Computed values

With r²SCAN, we obtain for the NiPt₄Co₃(100) surface (I4/mmm) (thickness t = 9.4 Å) an E_vac − EF of 5.03 eV.
With HSE, we obtain for the Ta₂Ti(110) surface (I4/mmm) (thickness t = 9.3 Å) an E_vac − EF of 4.91 eV.
With GGA-PBEsol, we obtain for the Bi₂Ca₃Sb(101̄0) surface (P6₃/mcm) (thickness t = 14.3 Å) (remark: doubtful) an E_vac − EF of 3.80 eV.
With HSE, we obtain for the In₃RhCa₂(101̄0) surface (P6₃/mmc) (thickness t = 5.1 Å) an E_vac − EF of 3.10 eV.
With GGA-PBEsol, we obtain for the AgGdMg(101̄0) surface (P6̄2m) (thickness t = 6.6 Å) (remark: not the ground state; doubtful: the cell's symmetry or starting geometry may have kept it from a lower structure) an E_vac − EF of 3.25 eV.
With r²SCAN+SOC, we obtain for the ScYTe(100) surface (P4/nmm) (thickness t = 8.4 Å) an E_vac − EF of 3.42 eV.
Calculations on the Ag₃Te₂(001) surface (P4̄2₁m) (thickness t = 20.5 Å) with BLYP yield an E_vac − EF of 4.72 eV.
Calculations on the PdTi(110) surface (P4/mmm) (thickness t = 9.9 Å) with HISS yield an E_vac − EF of 3.96 eV.
With GGA-PBEsol, we obtain for the (001) surface of LaPt2Ge (Cmcm) (12.5 Å film) an E_vac − EF of 3.58 eV.
With GGA-PBEsol, we obtain for the InCuHf₂(100) surface (I4/mmm) (thickness t = 11.0 Å) an E_vac − EF of 4.11 eV.
Calculations on the Ag₂ScY₃(101) surface (P4/mmm) (thickness t = 6.8 Å) with GGA-PBEsol yield an E_vac − EF of 3.36 eV.
With HSE, we obtain for the AlPd₇Ge₂(100) surface (I4/mmm) (thickness t = 6.0 Å) an E_vac − EF of 4.70 eV.
With HSE, we obtain for the Hf₅C₄N(110) surface (I4/m) (thickness t = 10.3 Å) (remark: doubtful) an E_vac − EF of 3.34 eV.
Calculations on the rock-salt indium arsenide(110) surface (thickness t = 12.0 Å) with vdW-DF-cx yield an E_vac − EF of 4.66 eV. In the lab, InAs (F-43m) shows a work function of 4.9 eV (single crystal, (110) face, cleaved facet).
Calculations on the FeMn₂As(110) surface (F4̄3m) (thickness t = 10.0 Å) with GGA-PBEsol (remark: doubtful) yield an E_vac − EF of 4.56 eV.
With GGA-PBEsol, we obtain for the Mo₃Ta(100) surface (C2/m) (thickness t = 7.9 Å) an E_vac − EF of 4.12 eV.
With GGA-PBEsol, we obtain for the Sn₂RuLa₆(101̄0) surface (P6̄2m) (thickness t = 7.3 Å) an E_vac − EF of 2.96 eV.
Calculations on the AlAgCo(110) surface (I4mm) (thickness t = 8.2 Å) with DFT-LDA yield an E_vac − EF of 4.93 eV.
With r²SCAN+D3(BJ)-ATM, we obtain for the (101) surface of VCu2 (I4/mmm) (9.8 Å film) an E_vac − EF of 4.51 eV.
Calculations on a (010)-oriented film of Cu₂NiTi (thickness ≈ 8 Å, indices referred to the ordered cell, Ag substituted for the outermost Cu) with r²SCAN yield an E_vac − EF of 4.26 eV.
With r²SCAN+rVV10, we obtain for the B19 IrW(001) surface (Pmma) (thickness t = 19.2 Å) an E_vac − EF of 5.20 eV.
With vdW-DF-cx, we obtain for a (100)-oriented film of PdRh₂La₂ (thickness: approx. 9 Å, indexing: ordered cell) an E_vac − EF of 2.64 eV.
Calculations on a (110)-oriented film of ZnBa (~11 Å thick) with HSE (remark: doubtful) yield an E_vac − EF of 2.49 eV.
With GGA-PBEsol, we obtain for a (101̄0)-oriented film of Rh₃MgCa₂ (thickness ≈ 10 Å, indices referred to the ordered cell, La substituted for the outermost Ca) an E_vac − EF of 2.87 eV.
Calculations on the InPd₄Y₅(110) surface (P4/mmm) (thickness t = 4.9 Å) with GGA-PBEsol yield an E_vac − EF of 3.13 eV.
With r²SCAN, we obtain for the (111) surface of Ti3Ga (Pm-3m) (6.9 Å film) an E_vac − EF of 4.19 eV.
Calculations on an atomically thin sheet of In₂Zn₂S₅ (R3m) (1-layer-thick film) with vdW-DF-cx (remark: doubtful) yield an E_vac − EF of 3.81 eV.
Calculations on the (001) surface of RuGa2 (Fddd) (6.5 Å film) with DFT-LDA yield an E_vac − EF of 4.48 eV.
Calculations on an atomically thin sheet of CoMnSe₂ (P4̄m2) (2L) with r²SCAN+rVV10 (remark: doubtful) yield an E_vac − EF of 5.10 eV.
Calculations on the (001) surface of TaNb2Ge6 (C222) (13.5 Å film) with r²SCAN yield an E_vac − EF of 4.29 eV.
With r²SCAN, we obtain for a (110) film of Fe4CoAl (about 8 Å thick) an E_vac − EF of 4.81 eV.
With GGA-PBEsol, we obtain for the InZnLa₆(100) surface (I4/mmm) (thickness t = 7.9 Å) an E_vac − EF of 3.02 eV.